Computed values

* oxygen interstitial in melt-quenched amorphous InGaZnO4 (3 K/ps), at a site where it rests at charge 0 as a peroxide ion, with O bonded to In at 2.19 Å, In at 2.22 Å, Zn at 2.26 Å, and O bonded to Ga at 2.10 Å, Zn at 2.11 Å: DD-PBE0 (remark: a learned potential made the glass; not checked against measurements, and a related check on crystals missed; a single hole may be bound too weakly; one site in one model) (0/-) acceptor level below the conduction band 1.43 eV, (0/-) acceptor level above the valence band 2.24 eV
* amorphous SiO2 with 4.1 OH per nm², etch step (*O)3SiF + HCl(g) + NH3(g) → (*O)2SiClF + *OH + NH3(g) (HCl breaking the Si-O back bond, with NH3 as the proton's relay), at the Si that starts bonded to F at 1.58, O at 1.60, O at 1.61 and O at 1.63 Å, whose 1.63 Å bond breaks, 1.45 nm² cell: r2SCAN+rVV10 (remark: one patch of a glass that a learned potential made; one site of one small amorphous model; the reference surface relaxed to a lower form; the surface is metastable, as it has a lower form) ΔE_ZPE (separated reactants → separated products) 0.09 eV
* zinc-blende gallium phosphide, As substitutional on Ga, total magnetic moment 0 μB for q = +2 and 1 μB for q = +1: HSE06 (remark: the same atoms are lower as another defect; such barriers missed their lab check, and real ones can be far lower) Marcus barrier for conduction-band electron capture by the +2 charge state 1.55 eV, classical activation energy for hole capture at charge +1, from the CC diagram 0.41 eV, Marcus barrier height for hole trapping at the defect with charge +1 0.32 eV
* Si0.75Ge0.25(110)/SiO2 heterostructure with the Si0.75Ge0.25 epitaxially strained to Si, interstitial H (charge +1; 1.2 Å into the amorphous SiO2 from the interface; nearest its centre are H at 0.0 Å, O at 1.0 Å and Si at 2.3 Å) in a stack: PBEsol on HSE06 geometries (remark: atoms' shifts narrowly missed their lab check; one small model of the interface) defect-induced O 1s BE shift in the initial-state approximation (one atom, 1.0 Å from the defect center) 2.88 eV, defect-induced Si 2p BE shift in the initial-state approximation (one atom, 2.3 Å from the defect center) 1.24 eV, mean initial-state O 1s core-electron binding energy shift (ΔCEBE) induced by the defect on 2 atoms lying 2.5 Å from its centre, the lower in value of 2 classes at that radius 0.57 eV, defect-induced chemical shift of the oxygen 1s binding energy (initial state, one atom, higher-valued of 2 environments at 2.5 Å from the defect centre) 0.70 eV, defect-induced Si 2p BE shift in the initial-state approximation (one atom, 2.5 Å from the defect center) 0.89 eV, defect-induced O 1s BE shift in the initial-state approximation (one atom, 2.7 Å from the defect center) 0.96 eV
* non-crystalline In-Zn oxide of metal composition In:Zn = 5:1, 102 O atoms, pristine structure from quench run 6: r2SCAN with semicore states (remark: such values missed their lab check; a learned potential made the glass) site-averaged absolute value of C_Q for ¹⁷O (all O sites) 2.84 MHz, mean absolute ¹⁷O quadrupolar coupling constant C_Q over the 28 sites coordinated by 3 metal atoms 4.05 MHz, mean absolute ¹⁷O quadrupolar coupling constant C_Q over the 74 sites coordinated by 4 metal atoms 2.38 MHz
* free pair of neutral rhenium and osmium atoms, lowest electronic state obtained, classical binary collision, repulsive part of the potential only, energy in the centre-of-mass frame: scalar-relativistic ωB97M-V (remark: not checked against measurements) MTCS at 100 eV 5.09 Å², MTCS at 300 eV 3.54 Å², MTCS at 1000 eV 2.17 Å², MTCS at 3000 eV 1.29 Å²
* Al(CH3)Cp adsorbed on Al/Cu-terminated θ-CuAl2(101): r2SCAN+rVV10//rev-vdW-DF2 (remark: the same calculation in rev-vdW-DF2 missed its lab check) E_form (ref. Al(s), CH4(g), H2(g)) 6.02 eV
* wurtzite AlN [P63mc], Be on Al's site next to Ge on Al's site, in its lowest form at each charge: r²SCAN (remark: its two charges lie on unlike sites or axes; one charge would lose its carrier to a band; not checked against measurements) (+/0) donor level above the valence band -0.01 eV, pressure coefficient of the (+1/0) transition level relative to the valence band maximum -16 meV/GPa, shift per unit pressure of the (+1/0) trap depth measured from the conduction band edge, EC − ET 58 meV/GPa
* reactant adduct in the vapor-phase protolysis step Ga(C2H5)2(CH3O) + CH3OH → Ga(C2H5)(CH3O)2 + C2H6, singlet state: PW6B95-D3(BJ)//ωB97X-D3(BJ) (remark: not checked against measurements) enthalpy relative to the separated reactants at 298 K -55.2 kJ mol⁻¹
* CH3CH2OH(ads) → CH2CH2OH(ads) + H(ads) on Mo(110) at a PF3 precoverage of 3.6 nm⁻², supercell area of 1.12 nm²: harmonic transition-state theory on RPBE//rev-vdW-DF2 (remark: any barrier to entering the layer is left out) common logarithm of the reaction probability per surface collision from the gas phase at 300 °C, layer blocking not included -10.3
* gaseous RuF(CO)3, name: tricarbonylfluororuthenium: binary-encounter-Bethe (BEB) theory on G0W0 levels//ωB97X-D3(BJ) (remark: not checked against measurements) σ_max (total electron-impact ionization) 15.8 Å², incident electron energy at maximum ionization cross section 93 eV
* Ni grain-boundary diffusion in fcc Rh along the Σ5 (310)[001] symmetric tilt boundary: RPBE (remark: the same calculation in r2SCAN missed its lab check) Ni interstitial/interstitialcy migration energy, [001] direction 0.92 eV
* (-111)-oriented monoclinic HfO2 with a bare surface, band of the Si-N stretch of N bonded to two C, Hf and Si (mixed with the symmetric Si-C stretch of CH3 bonded to Si; symmetric N-C stretch of CH3 bonded to N; one mode per cell) at the reacting site after the step SiMe2(NMe2)2 → SiMe2(NMe2)* + NMe2*, 1.3 nm² surface cell: PBEsol (remark: the product may have lower forms) mean bond length ⟨r⟩ of the stretching bonds 1.813 Å
* MgZn3Se4 [P-43m], Ba on Zn's site, an ordered alloy: r²SCAN nearest-neighbour Ba–Se distance, charge state +1 3.01 Å, magnitude of the Ba displacement from its lattice site for defect charge +1 0.44 Å
* 4H-silicon carbide [P63mc, no. 186], defect pair of a Sc substitutional on Si and a C interstitial, 4H polytype, charge -2, spin 1/2, on the quasi-cubic site of Si, about Cs symmetry, nucleus: Si with 5 C at 1.86 to 1.94 Å, 1.86 Å from the atom with the most spin: DD-PBE0 on HSE06 geometries (remark: the isotropic part lacks core polarization) Si-29 contact hyperfine constant 30.3 MHz, axial component b of the ²⁹Si hyperfine tensor (A∥ = a + 2b) -1.46 MHz
* zinc-blende indium phosphide [F-43m, no. 216], As substitutional on In, charge +1, spin 1/2, about Td symmetry, nucleus: In with 4 P at 2.55 to 2.56 Å, 4.93 Å from the atom with the most spin, mean of 6 alike: DD-PBE0 on HSE06 geometries Voronoi spin population of the atom 0.000 electrons
* amorphous InGaZnO_x (In/Ga/Zn molar ratio 2/1/3), O atom (of a hydroxyl; neighbours Zn at 2.05 Å (which has 5 O), Zn at 2.09 Å (5 O), In at 2.27 Å (6 O); H at 1.014 Å; 1.01 Å from the defect) at interstitial H (charge -1; as a hydroxyl; nearest metals Zn at 2.2 Å, In at 2.4 Å, In at 2.6 Å, Zn at 2.7 Å and Zn at 2.8 Å): r²SCAN (remark: not checked against measurements; a learned potential made the glass; it may ionize in a larger cell; metals trap two of the electrons, and in HSE06 such forms are almost never as stable as charge +1; without the cell's charged background, about 0.2 eV higher per unit of positive charge; with the core hole its sign may differ) O 1s XPS binding energy shift (initial-state approximation) referenced to the mean of all O sites in the defect-free film 0.44 eV, initial-state O 1s core-level shift (CLS) from the same atom's binding energy in the pristine structure 0.63 eV
* deligation of acetylacetonate, Al(acac)(CH3)* → Al(CH3)* + acac*, on Al-terminated NiAl(100), acac: acetylacetonate: RPBE//rev-vdW-DF2 activation energy from the adsorbed reactant 0.70 eV
* zinc-blende gallium antimonide [F-43m, no. 216], Sb-on-Ga antisite defect, total magnetic moment 0 μB for q = +2 and 1 μB for q = +1: DD-r2SCAN (2+/+) double donor level above the valence band 0.29 eV, (2+/+) double donor level below the conduction band 0.42 eV
* TiSi2 [Fddd], Bi on Si's site: optB86b-vdW on r2SCAN geometries (remark: not checked against measurements) solution energy of Bi relative to bulk Bi and bulk Si 2.26 eV
* H abstraction from HCOOH* forming COOH* and H* on Ir(111) functionalized with 3.1 acac per nm², 1.61 nm² cell, acac: acetylacetonate: harmonic transition-state theory on rev-vdW-DF2 (remark: this method missed its lab check on clean surfaces' barriers; the layer has a lower arrangement that the search missed; counts from the reactant's rearranged layer; the top may be too high, as its layer is in a higher form than the reactant's; the search may have missed a lower arrangement of the layer; any barrier to entering the layer is left out) common logarithm of the reaction probability per surface collision from the gas phase at 300 °C, layer blocking not included -4.2
* calcium fluoride [Fm-3m, no. 225], defect pair of a vacancy on the F sublattice and a vacancy on the F sublattice, charge-state-specific ground-state geometry: r²SCAN (remark: not checked against measurements) relaxation volume in charge state +1 with the Fermi level at the valence band maximum 1.8 Å^3, charge-state +1 relaxation volume, Fermi level pinned to the conduction band edge 12.6 Å^3
* non-crystalline In-Ga oxide of metal composition In:Ga = 2:1, O atom (bonded to 3 In at 2.05 to 2.17 Å), pristine structure from quench run 6: r2SCAN with semicore states (remark: such values missed their lab check; a learned potential made the glass) ¹⁷O C_Q 3.68 MHz
* cobalt disilicide [Fm-3m, no. 225], one excess Ni atom, having replaced one Co by kick-out, that Co pushed off its site: RPBE + defect scattering theory (remark: not checked against measurements; less reliable, as a host atom has left its site) residual resistivity per atomic percent in the dilute limit 7.36 μΩ cm per at.%
* wurtzite GaN [P63mc], In on Ga's site next to interstitial N, net spin 1 μB at charge +2 and 2 μB at charge +1: HISS (remark: the pair isn't bound at some charges; such values missed their lab check) E(q = +2, Req of q = +1) − E(q = +2, Req of q = +2) 0.98 eV, Huang–Rhys S of the final charge state +2 after a vertical transition at the geometry of charge state +1 27, effective vibrational energy ħΩ of the charge +2 state along the +2/+1 configuration coordinate 32 meV, E(q = +1, Req of q = +2) − E(q = +1, Req of q = +1) 1.22 eV, Huang–Rhys S of the final charge state +1 after a vertical transition at the geometry of charge state +2 28, effective vibrational energy ħΩ of the charge +1 state along the +2/+1 configuration coordinate 40 meV
* MFM capacitor at 0 V (ferroelectric: Pca21 Hf0.5Zr0.5O2 (001), both electrodes: Si-terminated CoSi2 (001)), 8 cation planes thick, ordered alloy, fluorite-type CoSi2 strained to fit the film, abrupt single-domain model, polarization counted from cubic fluorite, with 1/2 O added and 1/2 H added for each outermost cation at its top interface, polarized toward the top interface: r2SCAN+rVV10 (remark: not checked against measurements; the electrode is strained by up to 5.1%; an electrode reconstructed) out-of-plane electric field Ez inside the film (negative if antiparallel to P) -5.7 MV/cm
* amorphous Ga-Zn oxide (Ga:Zn = 1:2), Ga atom (neighbours O at 1.83, 1.87, 1.89 and 1.93 Å; nearest metal Zn at 2.76 Å), defect-free, quenched sample 7: HSE06 ΔSCF on r2SCAN geometries (remark: not checked against measurements; a learned potential made the glass) Ga 2p XPS binding energy shift vs. the mean over Ga atoms in the defect-free film 0.41 eV
* a-Al2O3 between two TiN(001) contacts, N atom (bonded to 6 Ti at 2.10 to 2.12 Å; 3.0 Å from the defect's centre; 2.1 Å into the electrode from the electrode's other outer plane) at O on N's site (4.2 Å into the electrode from the electrode's outer plane) in a stack: LAK ΔSCF on r2SCAN geometries (remark: atoms' shifts narrowly missed their lab check; one small model of the interface; the stack has a lower, rebuilt form) N 1s core-electron binding energy (CEBE) from the Fermi level, with one-line calibration to experiment 397.28 eV, ΔBE of N 1s (reference: mean line inside the electrode, defect absent) 0.22 eV
* hydroxylated α-Al2O3(0001), with 15.3 bridging OH per nm², Cl atom (in Cl2Zr; bonded to Zr; one of 2 alike) of the adsorbed product of the step O-H* + O-ZrCl3* → (O)2ZrCl2* + HCl (earlier: ZrCl4 binds at O-H and loses Cl as HCl), coverage 0.73 per nm²: r2SCAN ΔSCF on r2SCAN+rVV10 geometries (remark: not checked against measurements; the product may have lower forms) Cl 2p3/2 binding energy shift relative to Cl bonded to Zr in gas-phase ZrCl4 -3.42 eV, initial-state term of ΔEB(Cl 2p3/2) relative to Cl attached to Zr in ZrCl4 gas -2.69 eV, screening contribution to the Cl 2p3/2 binding energy shift with respect to Cl bound to Zr in gaseous ZrCl4 -0.73 eV
* amorphous SiCN:H dielectric whose H atomic fraction is 21% (represented by Si46N32C26H28), reaction Si-C + HCl → Si-Cl + H-C of one molecule with one Si-C bond, for the bond with the lowest-energy transition state found: PBE0-D3(BJ) on r2SCAN+rVV10 geometries (remark: barely checked against measurements; the glass is a bond-switching model; this glass's gap and easiest reactions may be those of defects; probably about 0.2 eV too low, to judge by coupled cluster on molecules; the molecule may have easier ways to react) E_act with respect to the molecule's most favorable state next to the bond 1.07 eV
* non-crystalline Ga-Zn oxide of metal composition Ga:Zn = 5:1, O atom (bonded to 2 Ga and 1 Zn at 1.83 to 2.05 Å) (the higher in coupling of 2 such), pristine structure from quench run 4: LAK on r2SCAN geometries (remark: such values missed their lab check; a learned potential made the glass) ¹⁷O C_Q 4.88 MHz
* zinc-blende gallium arsenide [F-43m, no. 216], defect pair of a vacancy on the Ga sublattice and a H interstitial, charge-state-specific ground-state geometry: r²SCAN (-/2-) double acceptor level above the valence band 0.32 eV, pressure coefficient of the (-1/-2) transition level relative to the valence band maximum -3 meV/GPa, shift per unit pressure of the (-1/-2) trap depth measured from the conduction band edge, EC − ET 113 meV/GPa